Computed values

Task: estimate the PBEsol on rescaled r2SCAN geometries result for a freestanding 1.21-nm-diameter nanowire oriented along the [100] direction of niobium phosphide (NbP) in I41md (24 atoms per repeat, as Nb12P12).
Answer: Fermi-level DOS per atom 0.521 states/(eV atom)

Q: What does RPBE on rescaled r2SCAN geometries give for a freestanding 0.62-nm-diameter nanowire oriented along the [100] direction of tungsten (W) in Im-3m (6 atoms per repeat)?
A: The Fermi-level DOS per atom is 1.28 states/(eV atom).

Q: What does r²SCAN give for a freestanding 1.07-nm-diameter nanowire oriented along the [100] direction of gold (Au) in Fm-3m (21 atoms per repeat)?
A: The Fermi-level DOS per atom is 0.376 states/(eV atom).

Q: What does r²SCAN give for an isolated 1.13 nm thick (110) slab of molybdenum disilicide (MoSi2) in I4/mmm (5 atomic layers, with 5.6 O atoms/nm² adsorbed in an ordered layer on the top face)?
A: The DOS at E_F per conductor atom is 0.260 states/(eV atom).

Task: estimate the PBEsol + non-self-consistent spin-orbit coupling on rescaled r2SCAN geometries result for an isolated 0.8 nm thick (0001) slab of molybdenum phosphide (MoP) in P-6m2 (5 atomic layers, both faces Mo-terminated, with 5.5 N atoms/nm² adsorbed in an ordered layer on the top face).
Answer: DOS at E_F per conductor atom 0.765 states/(eV atom)

Task: estimate the GGA-PBEsol result for C atoms dispersed at random in the lattice interstices of nickel monosilicide (NiSi) in Pnma (6.2 per 100 lattice sites, begun on the site that a DFT search chose) (remark: the interstitials may not be on their most stable site; a cell changed shape, which a film might not allow; not fully relaxed).
Answer: Fermi-level DOS per atom 0.33 states/(eV atom)

Q: What does LDA on PBEsol geometries give for N atoms dispersed at random in the lattice interstices of scandium trialuminide (Al3Sc) in Pm-3m (2.9 per 100 lattice sites)?
A: The Fermi-level DOS per atom is 0.35 states/(eV atom).

Task: estimate the r2SCAN on PBEsol geometries result for vacancies created by randomly removing C atoms in titanium carbide (TiC) in Fm-3m (2.9 per 100 lattice sites, or 6% of the C sites).
Answer: Fermi-level DOS per atom 0.15 states/(eV atom)

Q: What does r²SCAN give for an isolated 0.4 nm thick (110) slab of nickel monoaluminide (NiAl) in Pm-3m (2 atomic layers)?
A: The Fermi-level DOS per atom is 0.724 states/(eV atom).

Task: estimate the LDA on PBEsol geometries result for atomic site-swapping disorder in vanadium disilicide (VSi2) in P6222 (long-range order parameter 0.50, where 1 is ordered and 0 random) (remark: the lattice partly rebuilt itself on relaxing; a cell changed shape, which a film might not allow).
Answer: Fermi-level DOS per atom 0.54 states/(eV atom) and per-atom energy increase over the pristine crystal 0.356 eV per atom

Q: What does r2SCAN on PBEsol geometries give for randomly placed C atoms on N sites in Ta2N in P-3m1 (3.0 per 100 lattice sites, or 9% of the N sites)?
A: The Fermi-level DOS per atom is 0.37 states/(eV atom).

Task: estimate the GGA-PBEsol result for the amorphous phase of Al3Ir (melt-quenched) (remark: a learned potential made the glass).
Answer: DOS(E_F) 0.28 states/(eV atom) and energy above the P63/mmc crystal 0.160 eV/atom